Simulation summary

| compound | symmetry | case | theory | remark | energy of the cheapest swap of two unlike atoms [eV] |
|---|---|---|---|---|---|
| antiperovskite La3AlN | - | - | DFT-r2SCAN | - | 3.75 |
| Cr3Ir7 | P21/m | elements: metals | DFT-r2SCAN | - | -0.17 |
| Na3Ba7Ir2 | Cmmm, No. 65 | - | DFT-r2SCAN | another defect is cheaper | 0.72 |
| ZrMnGe2 | Pbam, No. 55 | - | DFT-r2SCAN | - | 1.95 |
| Ni2VTe3 | P63/mmc | elements: metals | r²SCAN+rVV10 | - | -0.04 |
| Rh2Sn | Pnma, No. 62 | elements: metals | DFT-PBEsol | - | 1.95 |
| CaLaGa | P6_3/mmc, No. 194 | - | DFT-r2SCAN | - | 0.62 |
| La4Zn2N | C2/m, No. 12 | - | DFT-r2SCAN | another defect is cheaper | 1.84 |
| Zr2Co12P7 | P-6, No. 174 | - | DFT-r2SCAN | - | 2.76 |
| LaAsS | Pnma, No. 62 | elements: metals | r²SCAN+rVV10 | - | 4.77 |
| Fe4Co | C2/m | elements: metals | DFT-r2SCAN | - | 0.01 |
| AgSb2Te4 | R-3m, No. 166 | - | r²SCAN+rVV10 | - | 0.64 |
| SrLaAl4 | R-3m | elements: metals | DFT-r2SCAN | - | 0.04 |
| Fe6CoAl | P4/mmm | - | DFT-r2SCAN | - | -0.17 |
| NaLuO2 | R-3m, No. 166 | - | DFT-r2SCAN | - | 0.93 |
| Ni3Bi2S2 | I213 | elements: metals | r²SCAN+rVV10 | another defect is cheaper | 3.26 |
| CaAl2 | Imma, No. 74 | elements: metals | DFT-r2SCAN | - | 2.69 |
| Ti2BN | Cmcm, No. 63 | - | DFT-r2SCAN | - | 6.90 |
| Ag2InBSe4 | I-4, No. 82 | - | DFT-r2SCAN | - | 0.74 |
| Ag2AlBS4 | I-4 | - | DFT-r2SCAN | - | 0.41 |
| LiBe4P3 | R-3m | - | DFT-r2SCAN | - | 0.39 |
| Sc2RuIn | P4/mmm | - | DFT-r2SCAN | - | 1.53 |
| L10 MnGa | P4/mmm | - | DFT-r2SCAN | - | 1.05 |
| Ni8Zn | P-1, No. 2 | elements: metals | r²SCAN+rVV10 | - | -0.08 |